First-principles data

[HSE06 hybrid DFT] near-interface C_O in a-SiO2/a-InGaZnO4 (model 2), 1.9 Å into the amorphous InGaZnO4 from interface 1 (remark: one site in one model; one charge is only metastable; the glass itself may hold the carrier; includes a wider rearrangement of the stack; an unsure charge correction; this method missed its lab check): ε(+6/+4) − E_VBM, a-InGaZnO4 = 3.41 eV
[TASK] 3 H added to a Ga vacancy near the interface of a-Al2O3 deposited on a-InGaZnO4, 2.2 Å into the amorphous InGaZnO4 from interface 1 (remark: one site in one model; the glass itself may hold the carrier; includes a wider rearrangement of the stack; an unsure charge correction; the same calculation in HSE06 missed its lab check): ε(+4/+3) − E_VBM, a-InGaZnO4 = 0.37 eV